Computed values

We ran r2SCAN on an O atom (bonded to 3 In; to 3 In and 1 Zn without the defect; 2.41 Å from the defect) at an O vacancy with one H 3.6 Å away (charge -1; as H on metal; the missing O was bonded to 1 In, 2 Ga and 1 Zn; the metals nearest to the vacant site are Ga at 1.3 Å, In at 1.7 Å, Zn at 2.7 Å, Ga at 3.1 Å and Zn at 3.3 Å) in amorphous mixed oxide of indium, gallium and zinc in the atomic proportions 2:1:3 (remark: such values missed their lab check; a learned potential made the glass; metals trap two of the electrons, and in HSE06 such forms are almost never as stable as charge +1; the sign means little, as η is near 1) and found that its ¹⁷O quadrupole coupling constant (C_Q) is -3.99 MHz and its asymmetry η<sub>Q</sub> of the quadrupole coupling tensor is 0.99.
When the bound P–vacancy pair, with the vacancy on the Si site, in CoSi<sub>2</sub> (space group Fm-3m) (P next to 4 Co and 6 Si, including the vacancy's formation, P taken from PH3 with release of H2, removed Si referred to the pure element) is calculated with RPBE on rescaled r2SCAN geometries (remark: not checked against measurements), the heat of solution without zero-point correction is 0.25 eV and the solution energy E<sub>sol</sub> with r²SCAN ZPE is 0.08 eV.
We ran r2SCAN ΔSCF on tin replacing gallium paired with beryllium replacing gallium in GaN (charge 0, atom: N with 1 Be at 1.86 Å, 2 Ga at 1.95 Å and 1 Sn at 2.03 Å, 1.9 Å from the defect) (remark: such values missed their lab check) and found that its N 1s XPS chemical shift relative to the defect-free host is -0.04 eV, its initial-state N 1s binding-energy shift with respect to the pristine crystal is 0.00 eV and its final-state relaxation contribution to the N 1s BE shift from the perfect-lattice value is -0.04 eV.
We ran HSE06 on antisite gallium on the phosphorus sublattice in GaP (charge -1, spin 1/2, about Cs symmetry, nucleus: Ga with 4 P at 2.36 Å, 6.01 Å from the atom with the most spin, mean of 2 alike) (remark: the isotropic part lacks core polarization) and found that its ⁶⁹Ga isotropic hyperfine coupling is 48.2 MHz and its ⁶⁹Ga anisotropic hyperfine parameter b (A∥ = a + 2b) is 5.62 MHz.
We ran RPBE on r2SCAN geometries on niobium diffusion by exchange with a vacancy in MoN (space group Pnma) (on Mo's site, paired with a vacancy of Mo, axes b < c < a) (remark: not checked against measurements; the perfect host can distort, which makes this less sure; activation energies built on it missed their lab check) and found that its activation energy for migration in the [010] direction is 2.89 eV, its upper bound on the migration barrier for three-dimensional diffusion is 2.89 eV and its energy of the highest solute–vacancy exchange transition state above the lowest-energy solute–vacancy pair is 2.48 eV.
When polar o-HfO<sub>2</sub> co-doped on the cation sublattice with La (6.25%) and Ta (6.25%) ((001) film at -2% biaxial strain, one quasi-random Hf28La2Ta2O64 cell, uniform polarization reversal with oxygen crossing the cation planes, through Pbcm) is calculated with PBEsol (remark: the same calculation in r2SCAN+rVV10 missed its lab check; real films switch at far lower fields), the ideal coercive field from the steepest point of the switching energy profile, forward is 18.2 MV/cm and the intrinsic coercive field from the maximum slope of the switching path, backward is 16.6 MV/cm.
When zinc replacing aluminum paired with calcium replacing aluminum in AlN (charge 0, spin 1, about C1 symmetry, nucleus: Ca with 5 N at 2.17 to 2.82 Å, part of the defect, 2.23 Å from the atom with the most spin) is calculated with PBEsol on HSE06 geometries, the quadrupole coupling constant e²qQ/h of ⁴³Ca is -2.67 MHz and the Voronoi atomic spin population ρ is 0.072 electrons.
When the reaction Ga(CH3)3(g) → Ga(CH3)2* + CH3* (dissociative adsorption; Ga(CH3)2 goes to the N atom and CH3 to the In atom) at two bonded surface atoms (bare In and bare N) on clean GaN(10-10) (1.32 nm² cell) is calculated with HSE06-D3(BJ)//r2SCAN+rVV10 (remark: not checked against measurements), the E<sub>ads</sub> before reaction (negative = bound) is -2.06 eV and the reaction energy relative to the separated reactants is -3.01 eV.